Computed values

Task: estimate the r2SCAN result for dissolved Si in tetragonal tantalum (Ta) (#136) (remark: this method missed its lab check).
Answer: activation energy for interstitial diffusion at equilibrium, referenced to the most stable site 3.72 eV

Task: estimate the r2SCAN result for dissolved Al in hexagonal pentatitanium trisilicide (Ti5Si3) (#193) (rich limits set by the pure elements or spontaneous vacancies, ignoring other compounds) (remark: not checked against measurements).
Answer: equilibrium activation energy for diffusion by the interstitial mechanism, relative to its most stable site (Ti-rich limit) 3.96 eV and equilibrium activation energy for diffusion by the interstitial mechanism, relative to its most stable site (Si-rich limit) 3.23 eV

Task: estimate the r2SCAN result for dissolved Sn in orthorhombic nickel monosilicide (NiSi) (#62) (rich limits set by the pure elements or spontaneous vacancies, ignoring other compounds) (remark: not checked against measurements).
Answer: equilibrium activation energy for diffusion by the interstitial mechanism, relative to its most stable site (Ni-rich limit) 5.73 eV and equilibrium activation energy for diffusion by the interstitial mechanism, relative to its most stable site (Si-rich limit) 4.78 eV

Q: What does PBEsol on r²SCAN geometries give for dissolved W in orthorhombic dimolybdenum carbide (Mo2C) (#60) (rich limits set by the pure elements or spontaneous vacancies, ignoring other compounds) (remark: not checked against measurements; this route is in doubt)?
A: The equilibrium activation energy for diffusion by the interstitial mechanism, relative to its most stable site (Mo-rich limit) is 7.01 eV and the equilibrium activation energy for diffusion by the interstitial mechanism, relative to its most stable site (C-rich limit) is 7.31 eV.

Task: estimate the optB86b-vdW on r²SCAN geometries result for dissolved Li in cubic tantalum carbide (TaC) (#225) (rich limits set by the pure elements or spontaneous vacancies, ignoring other compounds) (remark: not checked against measurements).
Answer: equilibrium activation energy for diffusion by the interstitial mechanism, relative to its most stable site (Ta-rich limit) 5.48 eV and equilibrium activation energy for diffusion by the interstitial mechanism, relative to its most stable site (C-rich limit) 6.08 eV

Q: What does PBEsol on r²SCAN geometries give for dissolved Cu in hexagonal tantalum nitride (TaN) (#187) (rich limits set by the pure elements or spontaneous vacancies, ignoring other compounds) (remark: not checked against measurements; this route is in doubt)?
A: The equilibrium activation energy for diffusion by the interstitial mechanism, relative to its most stable site (Ta-rich limit) is 7.63 eV and the equilibrium activation energy for diffusion by the interstitial mechanism, relative to its most stable site (N-rich limit) is 10.30 eV.

Q: What does PBEsol on r²SCAN geometries give for dissolved Ti in trigonal ditungsten carbide (W2C) (#162) (rich limits set by the pure elements or spontaneous vacancies, ignoring other compounds) (remark: not checked against measurements)?
A: The equilibrium activation energy for diffusion by the interstitial mechanism, relative to its most stable site (W-rich limit) is 7.41 eV and the equilibrium activation energy for diffusion by the interstitial mechanism, relative to its most stable site (C-rich limit) is 7.52 eV.

Task: estimate the r2SCAN result for dissolved Ni in tetragonal dititanium nitride (Ti2N) (#136) (rich limits set by the pure elements or spontaneous vacancies, ignoring other compounds) (remark: not checked against measurements).
Answer: equilibrium activation energy for diffusion by the interstitial mechanism, relative to its most stable site (Ti-rich limit) 1.20 eV and equilibrium activation energy for diffusion by the interstitial mechanism, relative to its most stable site (N-rich limit) 2.60 eV

Task: estimate the RPBE on r²SCAN geometries result for dissolved Ag in cubic tungsten mononitride (WN) (#221) (rich limits set by the pure elements or spontaneous vacancies, ignoring other compounds) (remark: not checked against measurements).
Answer: equilibrium activation energy for diffusion by the interstitial mechanism, relative to its most stable site (W-rich limit) 4.31 eV and equilibrium activation energy for diffusion by the interstitial mechanism, relative to its most stable site (N-rich limit) 4.73 eV

Q: What does RPBE on r²SCAN geometries give for dissolved Ru in trigonal tantalum hemicarbide (Ta2C) (#164) (rich limits set by the pure elements or spontaneous vacancies, ignoring other compounds) (remark: not checked against measurements; a lower, disordered structure isn't counted; this route is in doubt)?
A: The equilibrium activation energy for diffusion by the interstitial mechanism, relative to its most stable site (Ta-rich limit) is 6.94 eV and the equilibrium activation energy for diffusion by the interstitial mechanism, relative to its most stable site (C-rich limit) is 7.93 eV.

Q: What does PBEsol on r²SCAN geometries give for dissolved Ti in cubic cobalt disilicide (CoSi2) (#225) (rich limits set by the pure elements or spontaneous vacancies, ignoring other compounds) (remark: not checked against measurements)?
A: The equilibrium activation energy for diffusion by the interstitial mechanism, relative to its most stable site (Co-rich limit) is 3.11 eV and the equilibrium activation energy for diffusion by the interstitial mechanism, relative to its most stable site (Si-rich limit) is 3.11 eV.

Q: What does PBEsol on r²SCAN geometries give for dissolved W in TiC (Fm-3m) (rich limits set by the pure elements or spontaneous vacancies, ignoring other compounds) (remark: not checked against measurements; a lower, disordered structure isn't counted; this route is in doubt)?
A: The equilibrium activation energy for diffusion by the interstitial mechanism, relative to its most stable site (Ti-rich limit) is 11.31 eV and the equilibrium activation energy for diffusion by the interstitial mechanism, relative to its most stable site (C-rich limit) is 11.98 eV.

Task: estimate the PBEsol on r²SCAN geometries result for dissolved W in hexagonal niobium nitride (NbN) (#187) (rich limits set by the pure elements or spontaneous vacancies, ignoring other compounds) (remark: not checked against measurements; this route is in doubt).
Answer: equilibrium activation energy for diffusion by the interstitial mechanism, relative to its most stable site (Nb-rich limit) 13.18 eV and equilibrium activation energy for diffusion by the interstitial mechanism, relative to its most stable site (N-rich limit) 15.84 eV

Q: What does r2SCAN give for dissolved Cu in cubic titanium nitride (TiN) (#225) (rich limits set by the pure elements or spontaneous vacancies, ignoring other compounds) (remark: not checked against measurements)?
A: The equilibrium activation energy for diffusion by the interstitial mechanism, relative to its most stable site (Ti-rich limit) is 5.42 eV and the equilibrium activation energy for diffusion by the interstitial mechanism, relative to its most stable site (N-rich limit) is 7.43 eV.